Formula; Symmetry; Case; Theory; Strain normal to the (11-20) plane [%]
Bi1 Pb1 Rb1; P6₃mc; (11-20) in-plane biaxial strain of +2%; HSE; -1.305
Ba1 K2 Mn1 O8 V2; P-3m1; (11-20) in-plane biaxial strain of +1%; r²SCAN; -0.694
Ir1 O3; R-3c; (11-20) in-plane biaxial strain of -2%; r²SCAN; 0.919
8H-ZnS; P6₃mc; (11-20) in-plane biaxial strain of -1.2%; HSE; 1.032
C40 VSi₂; -; (11-20) in-plane biaxial strain of +1%; r²SCAN; -0.330
211 MAX phase V₂AlC; -; (11-20) in-plane biaxial strain of -0.8%; r²SCAN; 0.475
tetradymite-type Sb2SeTe2; R-3m; -3% biaxial strain in the (11-20) plane; r2SCAN+D3(BJ); 1.633
WNi3; P63/mmc; +2.4% biaxial strain in the (11-20) plane; r²SCAN; -1.779
C1 Nb2; P-3m1; (11-20) in-plane biaxial strain of +1%; r²SCAN; -0.631
Sn8Ge7Si; P3m1; +1% biaxial strain in the (11-20) plane; r²SCAN; -0.624
Ge2 Si7 Sn3; P3m1; (11-20) in-plane biaxial strain of -1%; r²SCAN; 0.516
As1 C2 Mn4 Ni1; P-6m2; (11-20) in-plane biaxial strain of +1.6%; GGA-PBEsol; -1.368